DFT results

r2SCAN meta-GGA predicts that Ag$_{2}$CdSiS$_{4}$(010) surface in Pmn2$_{1}$, no. 31 (Ag$_{2}$S$_{2}$ termination above SiS) has an outer atoms move out from slab middle (Ag) of -0.55 Å and an outer atoms move out from slab middle (S) of 0.14 Å.
r2SCAN with HSE06 band edges gives a F$_{i}$ center in SrCuSF in P4/nmm, no. 129 (remark: further charges may be stable) a unpaired electrons (charge 0) of 1 and a unpaired electrons (charge -1) of 0.00.
r2SCAN+rVV10 with HSE06 band edges predicts that a V$_{N}$ center in C$_{10}$H$_{14}$N$_{8}$O$_{4}$S$_{2}$ in P2$_{1}$/c, no. 14 (Wyckoff 4e, x = 0.04, y = 0.16, z = 0.6) (remark: further charges may be stable) has a zero phonon line (hole capture at charge -1) of 2.63 eV, a relaxation energy (hole capture at charge -1) of 0.77 eV, a mean phonon energy (hole capture at charge -1) of 90 meV, a classical barrier to nonradiative capture (hole capture at charge -1) of 1.11 eV, an emission peak if radiative (hole capture at charge -1) of 1.85 eV and an emission width at 300 K (hole capture at charge -1) of 0.64 eV.
r2SCAN with HSE06 band edges gives a Tb$_{Li}$ center in Li$_{4}$WO$_{5}$ in P-1, no. 2 (site multiplicity 2, Wyckoff letter i, coordinates 0.07, 0.19, 0.7) (remark: further charges may be stable; 4f levels left out) a transition level above valence band (+2/+1) of 3.53 eV and a transition level below conduction band (+2/+1) of 1.53 eV.
r2SCAN+rVV10 with HSE06 band edges gives a Zn$_{In}$ center in LiMg$_{2}$InSe$_{4}$ in Pmn2$_{1}$, no. 31 (in the growth regime where the defect forms most readily) (remark: further charges may be stable) a formation energy with Fermi level at valence band top (charge +1) of 1.26 eV, a formation energy with Fermi level at valence band top (charge 0) of 1.11 eV and a formation energy with Fermi level at valence band top (charge -1) of 2.02 eV.
r2SCAN meta-GGA predicts that NZP-type CaTi$_{4}$(PO$_{4}$)$_{6}$(0001) surface (Ti termination above 3 O) has a surface energy of 1.1 J/m2.
HSE06 hybrid DFT predicts that Sr$_{2}$NF(210) surface in Fd-3m, no. 227 (N (out of Sr$_{2}$N$_{2}$F$_{2}$) termination above Sr, Sr$_{2}$NF$_{2}$ (out of Sr$_{2}$N$_{2}$F$_{2}$) and Sr, from the bulk band edges) has an electron affinity of 0.9 eV.
r2SCAN with HSE06 band edges predicts that a H$_{i}$ center in ordered BaHf$_{0.5}$Ti$_{0.5}$O$_{3}$ in P4mm, no. 99 (remark: further charges may be stable) has a unpaired electrons (charge +1) of 0.00 and a unpaired electrons (charge 0) of 1.
r2SCAN meta-GGA gives Cu$_{2}$As(100) surface in P4/nmm, no. 129 (Cu$_{2}$As termination above Cu$_{2}$As) an outer atoms move out from slab middle (As) of 0.17 Å.
r2SCAN meta-GGA gives Y$_{3}$Co$_{2}$Ge$_{3}$(010) surface in Cmcm, no. 63 (2 Y termination above 2 Ge) a surface energy of 1.0 J/m2.
r2SCAN meta-GGA gives Sc5GeSe5 in C2/m a volume of 22 Å³/atom.
r2SCAN with HSE06 band edges gives a Tm$_{Zn}$ center in ordered ZnSe$_{0.8}$S$_{0.2}$ in R3m, no. 160 (3a (0, 0, 0), allowed μ$_{i}$ giving the lowest defect ΔH$_{f}$) a formation energy with Fermi level at valence band top (charge +1) of -0.47 eV, a formation energy with Fermi level at valence band top (charge 0) of 1.96 eV and a formation energy with Fermi level at valence band top (charge -1) of 4.87 eV.
HSE06 hybrid DFT predicts that a random solid solution of (Sr$_{0.125}$Ca$_{0.875}$)$_{2}$SiO$_{4}$ in P2$_{1}$/c, no. 14 has a calculated band gap with spin-orbit coupling of 6.53 eV and a calculated gap bowing of 0.74 eV.
r2SCAN with HSE06 band edges predicts that a V$_{W}$ center in YWN$_{3}$ in C2/c, no. 15 (in the growth regime where the defect forms most readily) (remark: further charges may be stable) has a formation energy with Fermi level in mid gap of 5.75 eV.
r2SCAN+U predicts that SmCoO$_{3}$ perovskite(121) surface (4 O termination above O) has a surface energy of 1.7 J/m2.
r2SCAN meta-GGA predicts that the W$_{In}$–V$_{In}$ center in bixbyite In$_{2}$O$_{3}$ (remark: the host may rearrange around W_In–v_In(+3)) has a binding energy (positive if they attract) (W_In(+3) + v_In(0) → W_In–v_In(+3)) of 1.32 eV.
r2SCAN meta-GGA gives BaLaCuO$_{3}$(130) surface in Cmcm, no. 63 (O termination above CuO$_{2}$, from the bulk band edges) an ionization energy of 3.8 eV.
r2SCAN with HSE06 band edges gives a V$_{Ta}$ center in Ag$_{2}$Ta$_{4}$O$_{11}$ in R-3c, no. 167 (Wyckoff position 6b (0, 0, 0), chemical potentials fixed by the host's decomposition products) (remark: further charges may be stable) a formation energy with Fermi level in mid gap of 3.10 eV.
r2SCAN with HSE06 band edges predicts that a V$_{Sr}$ center in Ba$_{5}$SrO$_{6}$ in C2/m, no. 12 (in the growth regime where the defect forms most readily) (remark: further charges may be stable) has a formation energy with Fermi level at valence band top (charge -1) of 3.28 eV and a formation energy with Fermi level at valence band top (charge -2) of 3.74 eV.
r2SCAN+rVV10 with HSE06 band edges gives an Al$_{Si}$ center in SiSe$_{2}$ in I4/mcm, no. 140 a transition level above valence band (0/-1) of 0.74 eV and a transition level below conduction band (0/-1) of 1.76 eV.
r2SCAN with HSE06 band edges gives Ge on Zn's site in chalcopyrite ZnGeAs2 in I-42d (in the growth that favours it most) a formation energy with Fermi level at valence band top (charge +2) of 0.08 eV, a formation energy with Fermi level at valence band top (charge +1) of 0.82 eV, a formation energy with Fermi level at valence band top (charge 0) of 1.81 eV, a formation energy with Fermi level at valence band top (charge -1) of 3.58 eV and a formation energy with Fermi level at valence band top (charge -2) of 4.73 eV.
HSE06 hybrid DFT predicts that F vacancy in BaAlF5 in P21/c (site 4e at 0.43 0.62 0.45) has a transition level above valence band (+1/0) of 7.50 eV, a transition level below conduction band (+1/0) of 2.18 eV, a transition level above valence band (0/-1) of 8.15 eV and a transition level below conduction band (0/-1) of 1.53 eV.
r2SCAN meta-GGA predicts that a neutral V$_{O}$ center in Ca$_{3}$AlO in Pm-3m, no. 221 (in the oxygen-rich limit) has a defect formation energy of 6.6 eV.
r2SCAN with HSE06 band edges predicts that a Li$_{i}$ center in Sr$_{2}$P$_{6}$O$_{17}$ in P2$_{1}$, no. 4 (in the growth regime where the defect forms most readily) (remark: further charges may be stable) has a formation energy with Fermi level at valence band top (charge +1) of -2.44 eV.
r2SCAN with HSE06 band edges predicts that a Li$_{Mg}$ center in MgCuAs in P4/nmm, no. 129 (in the growth regime where the defect forms most readily) (remark: Its formation energy is below zero at every Fermi level, so either the crystal takes up this defect in bulk, or a competing phase that would limit it isn't listed) has a formation energy with Fermi level at valence band top (charge 0) of -0.23 eV and a formation energy with Fermi level at valence band top (charge -1) of -0.22 eV.
DD-RSH-CAM predicts that a Br$_{Te}$ center in BiSiTe$_{3}$ in P-31m, no. 162 has a transition level above valence band (+1/-1) of 0.84 eV and a transition level below conduction band (+1/-1) of 0.31 eV.
r2SCAN+rVV10 predicts that the (101) surface of AgMg2InSe4 in I-42m (ending in half a plane of Ag over Se) has an outer atoms move out from slab middle (Ag) of -1.03 Å.
r2SCAN with HSE06 band edges gives the P_Si defect in BaHfSi3O9 in P-6c2 (Δμ at the growth limit of lowest defect ΔHf) a formation energy with Fermi level in mid gap of 0.07 eV.
r2SCAN meta-GGA predicts that Cu$_{2}$ScO$_{4}$(111) surface in C2/c, no. 15 (Cu termination above 2 O, from the bulk band edges) has an ionization energy of 5.8 eV.
r2SCAN+U predicts that Fr2ZrW3O12 in C2 has an energy above hull of 0.0 meV/atom and a density of 7.32 g/cm³.
r2SCAN+rVV10 with HSE06 band edges predicts that a Se$_{S}$ center in BaS$_{3}$ in P-42$_{1}$m, no. 113 (2c site at fractional coordinates (0, 0.5, 0.21), growth optimized for forming this defect) (remark: further charges may be stable) has a formation energy with Fermi level at valence band top (charge +1) of 0.00 eV and a formation energy with Fermi level at valence band top (charge 0) of 0.10 eV.
r2SCAN meta-GGA predicts that BiZn$_{2}$VO$_{6}$(010) surface in P-1, no. 2 (O termination above ZnO) has a calculated gap at face of 2.73 eV.